Calculated properties

Calculations on AlB2-type VB2 [P6/mmm] with rev-vdW-DF2 yield a B_0 of 288 GPa. Experiment gives it a bulk modulus of 286 GPa. With revTPSS, we obtain for lacunar spinel GaV4Se8 [F-43m] a formation energy per atom of -0.78 eV per atom.